Simulation summary

Sr3SnN (P63/mmc); r2SCAN+rVV10; volume per atom: 29 Å3/atom
K1 Na1 O7 S2 (P1̄); DFT (r2SCAN); effective electron mass along c*: 0.50 mₑ; electron effective mass along a direction 9° from [100]: 0.65 mₑ; me* at 14° from the (010) plane normal: 0.67 mₑ
Cu1 K1 S2 Te1 Zr1 (Cmcm); r2SCAN+rVV10; volume per atom: 25 Å3/atom
Al2SnTe (I-42d); r2SCAN+rVV10; aluminum 3p occupation number per atom: 1.9; tin 5s occupation number per atom: 1.2; occupied Sn 5s band center relative to the valence band maximum: -7.31 eV; tin 5p occupation number per atom: 3.0; occupied Sn 5p band center relative to the valence band maximum: -1.89 eV; tellurium 5s occupation number per atom: 1.6
Br4 Cs2 Ti1 (I4/mmm); r2SCAN+U+rVV10; closest Ti–Br contact distance: 2.70 angstrom; closest Cs–Br contact distance: 3.58 angstrom
B20 TcSi; DFT (r2SCAN); volume per atom: 13 Å3/atom
Br6 Pa1 Tl1 (C2/m); r2SCAN+rVV10; thallium 6s occupation number per atom: 2.0; occupied Tl 6s band center relative to the valence band maximum: -3.22 eV; thallium 6p occupation number per atom: 0.7; protactinium 6d occupation number per atom: 2.6; protactinium 5f occupation number per atom: 1.6; occupied Pa 5f band center relative to the valence band maximum: -1.00 eV
CsSn4O8 (I4/m); DFT (r2SCAN); CIELAB lightness: 23; a* value: -5; CIELAB yellow-blue coordinate b*: -14; colour coordinate C* (CIELAB): 15